With Boltzmann equation in r2SCAN, we obtain for WGd6O12 (#148) (remark: without scattering by spins) a ratio of largest to smallest principal lattice thermal conductivity at room temperature from the phonon Boltzmann equation at the r²SCAN level of 1.31, a minimum over directions of the r2SCAN lattice thermal conductivity (LTC) at room temperature of 3.64 W/(m K) and an orientation-averaged phonon thermal conductivity at room temperature from r²SCAN Boltzmann transport calculations of 4.02 W/(m K). Calculations on GaCaGe (#194) with r²SCAN yield a crystallographic density D_x of 4.56 g/cm^3, a signed distance to the hull of all other phases (positive above) of -22 meV atom⁻¹, an E_coh per atom of 3.55 eV atom⁻¹ and a DOS(E_F) of 0.24 per eV per atom. With r2SCAN+rVV10, we obtain for the bcc iron(111) surface a surface formation energy of 3.1 J/m2. Experimentally, Fe (δ, Im-3m) has a mean surface energy of 2.08 J/m² (at the melting point). With PBEsol, with HSE06's band energies, we obtain for defect chalcopyrite CdIn2Te4 (I-4) an acoustic phonon contribution to electron resistivity (to the nearest 5%) of 0.00 %, an electron transport relaxation time τ_e of 85 fs, a mobility of electrons along the most favourable axis, calculated with full matrix elements of 1100 cm²/Vs, a magnitude of the Seebeck coefficient at an electron concentration of 10¹⁸ cm⁻³ in that model of 230 μV K⁻¹, an electron density-of-states effective mass (HSE06) of 0.14 m_e and an ab-plane electron mobility μ_e for tetragonal, trigonal or hexagonal symmetry of 1100 cm²/Vs. With HSE06, we obtain for cadmium orthogermanate (#148) a calculated E_gap of 2.8 eV. Experimentally, Cd2GeO4 (amorphous) has an optical gap of 3.4 eV. Calculations on ordered Hf0.75Zr0.25N (#166) with r²SCAN yield a net spin moment of 0.0 μB/atom. With r²SCAN, we obtain for AlTi8 (#63) a shear modulus of elasticity of 57 GPa and a modulus of elasticity of 148 GPa. With r²SCAN, we obtain for orthorhombic CoLa2O4 an incompressibility of 137 GPa. Calculations on TaScGe (#139) with r²SCAN yield a mean atomic volume of 19 Å^3/atom. Calculations on Na2AuSn3 (P63/mmc) with r²SCAN yield a mean atomic volume of 26 Å^3/atom. Calculations on Au3Pd2Y3 (#123) (spin-orbit: if heavy) with Ziman's formula (on r2SCAN's electron-phonon coupling, with PBEsol's spin-orbit correction) yield a temperature coefficient of the phonon-limited resistivity at room temperature (r2SCAN, with any spin-orbit correction) of 0.345 % per K. With PBEsol, we obtain for the half-Heusler ZnNiSb(111) surface (spin polarization neglected) a surface formation energy of 1.0 J/m2. Calculations on Al3BP4 (#215) with HSE06 yield a calculated E_g^dir of 1.97 eV. Calculations on the Sc3AsTe2(10-1) surface (#12) with r²SCAN yield an electron work function of 3.4 eV. Calculations on Al15Au3Cu2La5 (#107) with r²SCAN yield an incompressibility of 89 GPa. With r2SCAN+U, we obtain for inverse spinel Ga2FeO4 (#74) a r2SCAN+U BTE phonon MFP at 50% thermal conductivity accumulation at room temperature of 122.7 nm and a r2SCAN+U BTE 4ph share of heat-carrying phonon scattering at room temperature of 3.6 %. With r²SCAN, we obtain for Ti2CAs (#194) an incompressibility of 182 GPa. With r2SCAN+rVV10, we obtain for BeLiB (#11) a net spin moment of 0.0 μB/atom. Calculations on Mg2HgSe3 (Cc) with HSEsol yield an enthalpy of formation of -1.0 eV atom⁻¹. With r2SCAN, harmonic, we obtain for Ti3O13P3 (#11) a lowest zone-center optical phonon frequency from r2SCAN (imaginary modes shown as negative) of 40 cm⁻¹, an ω_max(Γ) (r2SCAN, no LO-TO splitting) of 1168 cm⁻¹, a lowest wavenumber of the cell-doubling phonons calculated with r2SCAN (negative if imaginary) of 11 cm⁻¹, a r2SCAN most negative phonon frequency (0 if no imaginary modes) of 0 cm⁻¹, an upper limit of the r2SCAN phonon spectrum of 1198 cm⁻¹ and a r²SCAN mean phonon frequency of 490 cm⁻¹. With r²SCAN, we obtain for the Sc8Se3S4(010) surface (#12) a surface formation energy of 0.6 J/m2. With r²SCAN, we obtain for BiAl2P (#122) an enthalpy of formation of -0.3 eV atom⁻¹. With r²SCAN, we obtain for the Ag2Sr5O8(114) surface (#71) a surface formation energy of 0.8 J/m2. With DD-RSH-CAM with spin-orbit coupling, we obtain for InGeTe3 (#162) a calculated E_gap of 0.9 eV. With PBEsol, we obtain for Sc10As3Te3 (#189) a mean atomic volume of 20 Å^3/atom. With r2SCAN+rVV10, we obtain for Sc3Co2Ge3 (Cmcm) a largest atomic magnetic moment of 1.05 Bohr magnetons, a J_s of 0.00 T, an absolute value of the spin polarization at E_F of 0.00 % and an E(lowest non-FM order) − E(FM) of -6 meV per magnetic atom. With r²SCAN, we obtain for Sc4FeAl3 (P4/mmm) a crystallographic density D_x of 3.54 g/cm^3, a signed distance to the hull of all other phases (positive above) of 35 meV atom⁻¹, an E_coh per atom of 4.31 eV atom⁻¹ and a DOS(E_F) of 0.55 per eV per atom. With r²SCAN, we obtain for calcite-type indium borate a crystallographic density D_x of 5.50 g/cm^3, a signed distance to the hull of all other phases (positive above) of -90 meV atom⁻¹ and an E_coh per atom of 5.71 eV atom⁻¹. With r2SCAN+rVV10, we obtain for gold(III) selenide (#43) a mean atomic volume of 28 Å^3/atom. With HSE06 with spin-orbit coupling where it matters, averaged at 300 K, over all directions, we obtain for MgHgSi2P4 (I-4) an average hole effective mass (HSE06) of 0.80 m_e. Calculations on GdCa2O3 (#164) with r2SCAN+rVV10 (remark: without scattering by electrons or spins; metallic, and in good metals electrons carry most of the heat; the lattice part leaves out scattering by electrons, so may be too high) yield a r2SCAN phonon thermal conductivity in the a direction at room temperature from Boltzmann transport theory of 14.52 W/(m K), a component of the lattice thermal conductivity tensor along b at room temperature (DFT-r2SCAN, BTE) of 14.52 W/(m K), a κ_L,c(300 K) from DFT (r2SCAN) + phonon BTE of 8.42 W/(m K), a r2SCAN-BTE orientationally averaged lattice thermal conductivity at room temperature in the isotopically pure limit of 12.82 W/(m K) and a r2SCAN Boltzmann-transport lattice thermal conductivity κ_l along the best-conducting direction at room temperature of 14.52 W/(m K). Calculations on olivine-type Ca2GeS4 with r²SCAN yield a calculated E_gap of 3.0 eV.